crystal & case & theory & remark & result \\
\hline
bare W(110) slab & reaction [C5H4N]* + Hf(MeCp)2Me(OMe) → Me* + [C5H4N]Hf(MeCp)2(OMe)* (Hf(MeCp)2Me(OMe) = methoxo(methyl)bis(methylcyclopentadienyl)hafnium) at a full inhibitor layer of pyridine (bound by pyridine → C5H4N* + ½ H2; 4.7 per nm²), less one molecule per cell,, 1.48 nm² cell & r²SCAN+rVV10 & not checked against measurements; the top may be a constrained point on the way into the layer & transition-state energy relative to the separated reactants -0.08 eV \\
methylated amorphous SiO2 (a model of SiOCH), with 2.8 Si-CH3 and 1.4 OH per nm² & reaction benzaldehyde → C7H6O(CH3)* (in which the surface's Si-C bond parts, with what it took from the surface in brackets), 1.45 nm² cell & rev-vdW-DF2//r²SCAN+rVV10 & r2SCAN+rVV10 missed its lab check on barriers; one patch of a glass that a learned potential made; the slab may have a lower form & transition-state energy relative to the separated reactants 2.06 eV \\
a-Al2O3 slab with 7.2 surface OH per nm² & reaction [C4H4N]* + MoO2Cl2 → Cl* + [C4H4N]MoO2Cl at a full inhibitor layer of pyrrole (bound by pyrrole + OH* → C4H4N* + H2O; 2.7 per nm²), less one molecule per cell,, 1.11 nm² cell & optB88-vdW//r²SCAN+rVV10 & not checked against measurements; from a constrained structure, not a true saddle; one patch of a glass that a learned potential made; the slab has a lower form & transition-state energy relative to the separated reactants -0.02 eV; Ea from the adsorbed state 1.21 eV \\
amorphous TiO2 with 4.1 OH per nm² & reaction O-H* + MoCl5 → O-MoCl4* + HCl at a full inhibitor layer of acetic acid (bound by AcOH + OH* → C2H3O2* + H2O; 4.1 per nm²), less one molecule per cell,, 1.46 nm² cell & r²SCAN+rVV10 & not checked against measurements; from a constrained structure, not a true saddle; one patch of a glass that a learned potential made & transition-state energy relative to the separated reactants -1.03 eV; Ea from the adsorbed state 0.19 eV; increase in TS energy caused by the inhibitor, relative to the uninhibited surface, each at its best site -0.05 eV \\